Ge on Si's site near the interface of SiO2 on Si0.5Ge0.5(001) strained to Si, 2.2 Å deep in the a-SiO2 layer measured from interface 1, bonded to 4 O / HSE06 (remark: one site in one model) / net spin moment (charge state 0) 0.00 μB / length of the Ge atom's shortest bond, to O (charge state 0) 1.742 Å / intrinsic atomic orbital (IAO) charge of the Ge atom (charge state 0) 1.24 e
reaction Ir(C2H4)2(acac)* + O* → Ir(C2H4)2* + CH3C(O)2CHC(CH3)O* on Ir(211) precovered with 7.7 O per nm², 1.82 nm² cell, acac: acetylacetonate / harmonic transition-state theory on RPBE//rev-vdW-DF2 (remark: the barrier may be too high, as the path starts above the reactants' lowest state; the path may rise further; only an estimate, as no saddle converged; may be too fast, as any rise to the separated fragments isn't counted) / log10 of the forward rate constant in s⁻¹ (200 °C, per site at unit coverages) -29.4 / log10 of the forward rate constant in s⁻¹ (300 °C, per site at unit coverages) -22.3 / log10 of the forward rate constant in s⁻¹ (400 °C, per site at unit coverages) -17.3
OH-terminated SiO2(101) (α-cristobalite, single silanols, 4.9 OH nm⁻²), etch step (*O)3SiF + HF(g) + H2O(g) → (*O)2SiF2 + *OH + H2O(g) (HF breaking the Si-O back bond, with H2O as the proton's relay; biaxially strained by -4%), simulation box with 1.50 nm² in-plane area / r2SCAN+rVV10 / highest occupied level of the slab (before the step, relative to vacuum) -8.29 eV / lowest unoccupied level of the slab (before the step, relative to vacuum) -1.46 eV / highest occupied level of the slab (after the step, with any gaseous product gone, relative to vacuum) -8.51 eV / lowest unoccupied level of the slab (after the step, with any gaseous product gone, relative to vacuum) -1.61 eV
1T-hafnium disulfide (space group P-3m1), beryllium at the hafnium position (BeHf) / r2SCAN+rVV10 with HSE06 band edges (remark: a further charge may be stable) / highest stable charge 0.00 e / lowest stable charge -2 e
gas-phase abstraction pathway from RhCl3 + GeH3 to RhCl2 + GeH3Cl / ωB97M-V//ωB97X-D3(BJ) (remark: this method missed its lab check on activation energies; a ground state's spin is unsure) / transition-state enthalpy at 298 K (relative to the separated reactants, doublet path, step 1 of 2) -227.1 kJ/mol
polar Pca2₁ Hf0.5Zr0.5O2 with cation-site fractions of 3.12% Mg and 3.12% W, unstressed, a single quasi-random Hf15Zr15MgWO64 supercell, uniform P reversal in which polar and spacer layers trade places / r2SCAN+rVV10 (remark: not checked against measurements) / energy of the reversed state relative to the start, with the dopants left in place -0.9 meV per formula unit / spontaneous polarization (half the charge switched along c) 52.9 μC/cm²
β-Si3N4 (space group P63/m), Hg on Si's site, charge +1, spin 3/2, about C1 symmetry, nucleus: Si with 4 N at 1.71 to 1.74 Å, 1.74 Å from the atom with the most spin, the lower in isotropic coupling's size of 2 such / HSE06 (remark: the ground state is unsure; the isotropic part lacks core polarization) / principal ²⁹Si hyperfine value (smallest in size) 9.37 MHz / principal ²⁹Si hyperfine value (middle in size) 9.63 MHz / principal ²⁹Si hyperfine value (largest in size) 9.75 MHz
amorphous indium-gallium oxide (1:2 In:Ga), O atom (bonded to 2 In and 2 Ga at 1.86 to 2.26 Å), melt-quench model no. 4, without defects / r²SCAN (remark: such values missed their lab check; a learned potential made the glass) / quadrupole coupling C_Q of ¹⁷O 3.09 MHz / field-gradient asymmetry η 0.34
clean a-Al2O3 slab, surface O atom (bonded to H and 2 Al; donating an H bond to O; 0.2 Å below the adsorbate-free surface's top heavy atom) beside reacted MeOH (split into CH3O (on Al) and H (on O)), surface concentration Γ = 0.90 nm⁻² / PBEsol ΔSCF on r2SCAN+rVV10 geometries (remark: one small patch, and a learned potential made the glass; other products may be lower) / core-level O 1s binding energy (from the vacuum level of the adsorbate-free surface, calibrated to one measured line) 537.63 eV / core-level O 1s binding-energy shift (relative to the substrate's own line) 0.74 eV
amorphous indium-zinc oxide (2:1 In:Zn), In atom (bonded to 5 O and 1 H; to 6 O without the defect; 2.26 Å from the defect) at an O vacancy holding two H (charge +2; as one H on metal and a hydroxyl; the missing O was bonded to 4 In; nearest metals In at 2.1 Å, In at 2.3 Å, In at 2.3 Å, In at 2.7 Å and Zn at 3.7 Å) / r²SCAN (remark: such values missed their lab check, which had only other elements; a learned potential made the glass) / quadrupole coupling C_Q of ¹¹⁵In 267 MHz / field-gradient asymmetry η 0.65
MgZnO2(Pmc21):Ce_Mg 6.25%, 1.3×10²¹ cm⁻³, ordered alloy, periodically repeated neutral dopants, lattice constants fixed at the undoped r2SCAN values, no SOC / r²SCAN (remark: not checked against measurements; dopant states pin the Fermi level, so the carrier count is an estimate) / share of the conduction band edge on Ce 3.4 % / spin splitting of the conduction band edge (minority minus majority) 0.016 eV
SiH2I2(ads) → SiHI2(ads) + H(ads) on Si-terminated tetragonal MoSi2(112), CO-precovered at 9.7 nm⁻², slab area 1.24 × 10⁻¹⁴ cm² per cell / harmonic transition-state theory on optB88-vdW//rev-vdW-DF2 (remark: the same calculation in rev-vdW-DF2 missed its lab check on clean surfaces' barriers; the layer has a lower arrangement that the search missed; the surface itself rearranges; counts from the reactant's rearranged layer; the top may be too high, as its layer is in a higher form than the reactant's; may include a further rebuilding of the surface) / log10 of the reaction probability per collision from the gas (300 °C, if the layer doesn't block it) -29.9
amorphous indium-gallium oxide (1:1 In:Ga), O atom (bonded to 1 In and 2 Ga; 3.70 Å from the defect) at an O vacancy with one H 2.6 Å away (charge -1; as H on metal; the missing O was bonded to 2 In and 1 Ga; the metals nearest to the vacant site are Ga at 1.6 Å, In at 1.9 Å, In at 2.0 Å, Ga at 3.6 Å and In at 3.7 Å) / LAK on r2SCAN geometries (remark: such values missed their lab check; a learned potential made the glass; metals trap two of the electrons, and in HSE06 such forms are almost never as stable as charge +1) / quadrupole coupling C_Q of ¹⁷O 6.46 MHz
AlN (0001) surface, H-covered, neutral P atom on N's site, top layer 75% H-covered, surface cell of 1.00 nm² / r2SCAN+rVV10 (remark: includes a rearrangement of the surface) / mean length of the P atom's bonds to the host (in the second atomic layer) 2.36 Å
the aqueous oxidation of the Si-H bond of Si(SiH3)2F-H (a cluster model of silicon) by H2O2 with HCl, 3 further explicit waters, etchant at 1 mol/L, its parts already together, multistep oxidation / ωB97M-V/SMD//B3LYP-D4 (remark: this method missed its lab check; the change with temperature is unreliable) / Gibbs energy barrier at 80 °C (largest rise from the reactants or any minimum reached first) 124.8 kJ/mol / log10 of the Eyring rate per bond in s⁻¹ (80 °C, 1 mol/L of preassociated etchant) -5.6
the reaction Al(C2H5)3* → Al(C2H5)2* + C2H5* on Al/Cu-terminated η2-CuAl(001) (axes b < c < a) / optB88-vdW//rev-vdW-DF2 (remark: the same calculation in rev-vdW-DF2 missed its lab check; the saddle has no imaginary mode on a rigid slab) / activation barrier from the adsorbed reactant 0.02 eV / energy of the transition state relative to the gas-phase reactant -1.53 eV